{"compound": "a-InGaZnO (In:Ga:Zn = 3:2:1)", "system": "O atom (bonded to 2 In, 1 Ga and 1 Zn at 1.90 to 2.26 Å), defect-free, quenched sample 8", "method": "r²SCAN with semicore states", "remark": "such values missed their lab check; a learned potential made the glass", "C_Q(¹⁷O) [MHz]": 1.69}
{"compound": "amorphous form of Ga2O3", "system": "O atom (bonded to 3 Ga; 3.05 Å from the defect) at interstitial H (charge -1; as a hydroxyl; nearest metals Ga at 2.4 Å, Ga at 2.5 Å, Ga at 2.7 Å, Ga at 2.7 Å and Ga at 2.8 Å)", "method": "LAK on r²SCAN geometries", "remark": "such values missed their lab check; a learned potential made the glass; metals trap two of the electrons", "C_Q(¹⁷O) [MHz]": 5.49}
{"compound": "amorphous indium gallium oxide with an atomic In:Ga ratio of 3:1", "system": "O atom (bonded to 2 In and 2 Ga; 3.70 Å from the defect) at an O vacancy holding one H (charge -1; as H on metal; the missing O was bonded to 4 In; nearest metals In at 1.7 Å, In at 2.3 Å, In at 2.4 Å, In at 2.7 Å and In at 3.2 Å)", "method": "r2SCAN", "remark": "such values missed their lab check; a learned potential made the glass; it may ionize in a larger cell; metals trap two of the electrons, and in HSE06 such forms are almost never as stable as charge +1", "C_Q(¹⁷O) [MHz]": -2.54, "EFG asymmetry parameter η": 0.17}
{"compound": "amorphous InGaZnO4", "system": "O atom (bonded to 1 In, 1 Ga and 1 Zn; 2.83 Å from the defect) at an O vacancy holding one H (charge -1; as H on metal; the missing O was bonded to 2 Ga and 1 Zn; nearest metals Ga at 1.5 Å, Ga at 1.5 Å, Zn at 2.0 Å, Zn at 3.8 Å and In at 3.8 Å)", "method": "r2SCAN", "remark": "such values missed their lab check; a learned potential made the glass; metals trap two of the electrons, and in HSE06 such forms are almost never as stable as charge +1", "C_Q(¹⁷O) [MHz]": 4.27, "EFG asymmetry parameter η": 0.59}
{"compound": "amorphous indium zinc oxide with an atomic In:Zn ratio of 1:1", "system": "O atom (bonded to 3 In and 1 Zn; 3.54 Å from the defect) at interstitial H (charge -1; as a hydroxyl; nearest metals Zn at 2.3 Å, Zn at 2.5 Å, In at 2.8 Å, Zn at 3.3 Å and In at 3.3 Å)", "method": "HSE06 on r²SCAN geometries", "remark": "such values missed their lab check; a learned potential made the glass; it may ionize in a larger cell; metals trap two of the electrons, and in HSE06 such forms are almost never as stable as charge +1", "C_Q(¹⁷O) [MHz]": 1.40}
{"compound": "amorphous indium zinc oxide with an atomic In:Zn ratio of 5:1", "system": "O atom (bonded to 3 In and 1 Zn at 1.94 to 2.52 Å), defect-free, quenched sample 6", "method": "r²SCAN with semicore states", "remark": "such values missed their lab check; a learned potential made the glass", "C_Q(¹⁷O) [MHz]": 1.98}
{"compound": "a-InGaZnO (In:Ga:Zn = 2:1:3)", "system": "O atom (bonded to 2 In and 1 Ga; to 1 In, 1 Ga and 1 Zn without the defect; 1.61 Å from the defect) at interstitial H (charge -1; as a hydroxyl; nearest metals Zn at 2.5 Å, Ga at 2.7 Å, Zn at 2.7 Å, In at 2.9 Å and In at 2.9 Å)", "method": "r2SCAN", "remark": "such values missed their lab check; a learned potential made the glass; it may ionize in a larger cell; metals trap two of the electrons, and in HSE06 such forms are almost never as stable as charge +1; includes a lasting rearrangement of the glass", "C_Q(¹⁷O) [MHz]": -3.56, "EFG asymmetry parameter η": 0.41}
{"compound": "amorphous gallium zinc oxide with an atomic Ga:Zn ratio of 1:5", "system": "O atom (bonded to 4 Zn; 3.44 Å from the defect) at an O vacancy holding two H (charge +2; as one H on metal and a hydroxyl; the missing O was bonded to 4 Zn; nearest metals Zn at 1.9 Å, Zn at 2.0 Å, Zn at 2.4 Å, Zn at 2.7 Å and Zn at 3.5 Å)", "method": "LAK on r²SCAN geometries", "remark": "such values missed their lab check; a learned potential made the glass", "C_Q(¹⁷O) [MHz]": -2.43}
{"compound": "amorphous indium zinc oxide with an atomic In:Zn ratio of 1:2", "system": "O atom (bonded to 1 In and 3 Zn at 1.90 to 2.35 Å), defect-free, quenched sample 5", "method": "LAK on r²SCAN geometries", "remark": "such values missed their lab check; a learned potential made the glass", "C_Q(¹⁷O) [MHz]": -1.28}
{"compound": "a-InGaZnO (In:Ga:Zn = 2:1:1)", "system": "O atom (bonded to 2 In, 1 Ga and 1 Zn; 3.39 Å from the defect) at an O vacancy with one H 2.3 Å away (charge -1; as H on metal; the missing O was bonded to 1 In and 2 Ga; the metals nearest to the vacant site are Ga at 1.7 Å, In at 1.7 Å, Ga at 2.2 Å, Zn at 3.2 Å and In at 3.2 Å)", "method": "HSE06 on r²SCAN geometries", "remark": "such values missed their lab check; a learned potential made the glass; it may ionize in a larger cell; metals trap two of the electrons, and in HSE06 such forms are almost never as stable as charge +1", "C_Q(¹⁷O) [MHz]": -1.94}
{"compound": "amorphous In-Ga oxide (In:Ga = 1:5)", "system": "O atom (bonded to 1 In and 2 Ga; 3.07 Å from the defect) at interstitial H (charge +1; as a hydroxyl; nearest metals Ga at 2.4 Å, Ga at 2.5 Å, Ga at 2.6 Å, Ga at 3.0 Å and Ga at 3.4 Å)", "method": "HSE06 on r²SCAN geometries", "remark": "such values missed their lab check; a learned potential made the glass", "C_Q(¹⁷O) [MHz]": 6.25}
{"compound": "amorphous indium zinc oxide with an atomic In:Zn ratio of 1:3", "system": "O atom (bonded to 1 In and 3 Zn; 3.52 Å from the defect) at an O vacancy with one H 3.5 Å away (charge -1; as H on metal; the missing O was bonded to 1 In and 3 Zn; the metals nearest to the vacant site are Zn at 1.5 Å, Zn at 2.0 Å, Zn at 2.1 Å, In at 2.1 Å and In at 3.5 Å)", "method": "r2SCAN", "remark": "such values missed their lab check; a learned potential made the glass; it may ionize in a larger cell; metals trap two of the electrons, and in HSE06 such forms are almost never as stable as charge +1", "C_Q(¹⁷O) [MHz]": -1.26, "EFG asymmetry parameter η": 0.13}